{"formula": "(100)-oriented silver chromium thiophosphate surface", "sg": "P2/c, no. 13", "case": "top layer S, then 2 S, from the bulk band edges", "xc": "HSE", "valence band maximum below the vacuum level [eV]": 6.6}
{"formula": "calcium ferrite-type magnesium aluminum oxide", "case": "aluminum-on-magnesium antisite defect", "xc": "r²SCAN with HSE06 band edges", "ZPL (h⁺ capture at q = 0) [eV]": 5.83, "relaxation energy for hole capture in charge state 0 [eV]": 1.67, "mean phonon energy Eph for capture of a hole by the 0 charge state [meV]": 75, "Huang–Rhys factor (lower bound) for hole capture in the 0 charge state": 22.3, "classical barrier height Eb for nonradiative h⁺ capture at q = 0 [eV]": 2.59, "emission maximum assuming radiative hole capture by a center of charge 0 [eV]": 4.16}